Compound	Case	Functional	Remark	Si–Cl distance between the reacting atoms in the transition state [angstrom]	Al–O distance between the reacting atoms in the transition state [angstrom]	Si–O distance between the reacting atoms in the transition state [angstrom]	Al–Cl distance between the reacting atoms in the transition state [angstrom]
amorphous SiO2 with 4.1 OH/nm²	reaction O-[C3H9Si]* + AlCl3 → O-AlCl2* + [C3H9Si]Cl at a full inhibitor layer of (dimethylamino)trimethylsilane (bound by SiMe3(NMe2) + H* → SiC3H9* + C2H7N; 2.8 per nm²), less one molecule per cell,, lateral cell area: 1.45 nm²	r2SCAN+rVV10	one patch of a glass that a learned potential made; the slab has a lower form	2.51	1.85	2.15	2.23